DFT results

crystal & symmetry & functional & result \\
\hline
orthorhombic La$_2$Ti$_2$O$_7$ & Cmc2$_1$, No. 36 & r²SCAN & hole mass (along a) 1.7 m_e; hole mass (along c) 15 m_e \\
Rb$_3$HCl$_2$ & P$\bar{3}$m1, No. 164 & r2SCAN+rVV10 & hole mass (in the ab plane) 5.6 m_e \\
KHg(SCN)$_3$ & P2$_1$/m, No. 11 & r²SCAN & hole mass (along b) 1.9 m_e; hole mass (at 11° from the normal to the ab plane) 2.9 m_e; hole mass (at 11° from a) 6.2 m_e \\
Hg$_4$SiS$_6$ & Cc, No. 9 & r²SCAN & hole mass (along a) 1.3 m_e; hole mass (along b) 1.6 m_e; hole mass (normal to the ab plane) 3.8 m_e \\
LiVMoF6 & P-31c & r2SCAN+U & hole mass (in the ab plane) 32 m_e; hole mass (along c) 12 m_e \\
KSrTbBr6 & P-31c & r2SCAN+rVV10 & hole mass (in the ab plane) 11 m_e; hole mass (along c) 1.3 m_e \\
Li$_2$Fe(AsO$_4$)(CO$_3$) & P2$_1$/m, No. 11 & r2SCAN+U & hole mass (along a) 11 m_e \\
Cs$_5$Au$_2$OI & Immm, No. 71 & r2SCAN+rVV10 & hole mass (along a) 0.35 m_e \\
AgMg$_2$F$_5$ (silver magnesium fluoride) & Cmcm, No. 63 & r²SCAN & hole mass (along a) 1.8 m_e; hole mass (along c) 8.0 m_e \\
C11H10N2O3S & P-1 & r2SCAN+rVV10 & hole mass (at 3° from [01−1]) 4.0 m_e; hole mass (at 13° from [110]) 9.3 m_e \\
Ca$_2$Sb$_2$S$_5$ & P2$_1$/c, No. 14 & r2SCAN+rVV10 & hole mass (along c) 0.22 m_e; hole mass (along b) 0.43 m_e \\
RbNa$_2$InF$_6$ (rubidium sodium indium fluoride) & R3, No. 146 & r²SCAN & hole mass (in the ab plane) 14 m_e \\
AgMo$_3$O$_6$(PO$_4$)$_2$ & P2$_1$/m, No. 11 & r2SCAN+U & hole mass (along b) 2.0 m_e; hole mass (at 6° from the normal to the bc plane) 18 m_e; hole mass (at 6° from c) 29 m_e \\
K2Sc2NpSe6 & C2/m & r2SCAN+rVV10 & hole mass (along a) 2.9 m_e; hole mass (along b) 5.2 m_e \\
GdAgSe2 & I41md & r2SCAN+rVV10 & hole mass (in the ab plane) 0.31 m_e; hole mass (along c) 6.6 m_e \\
Tb$_2$GeTaN$_5$ & Cmc2$_1$, No. 36 & r²SCAN & hole mass (along c) 0.62 m_e; hole mass (along a) 0.85 m_e; hole mass (along b) 1.7 m_e \\